DFT results

compound  system  method  remark  energy relative to bulk rutile (P42/mnm) [meV per cation]  E_rel of the parent bulk (ref. bulk rutile, P42/mnm) [meV per cation]
a free-standing (100) film of 8 cation layers cut from α-PbO2-type (Pbcn) TiO2  indexed on a 4.5 × 5.5 × 4.9 Å cell, bare  r²SCAN on r²SCAN+rVV10 geometries  not checked against measurements; these methods wrongly put other TiO2 phases below rutile  289.7  -19.5